First-principles data

| Formula | Space group | System | Theory | D(E) averaged from about 0.2 eV below to about 0.2 eV above E_F [states/eV per atom] |
|---|---|---|---|---|
| AsBi2Ga3 | P4/mmm | - | N12 | 0.450 |
| Al3CoIrNiZr3 | P-6 | +3.6% biaxial strain parallel to (0001), zero out-of-plane strain | BLYP | 0.551 |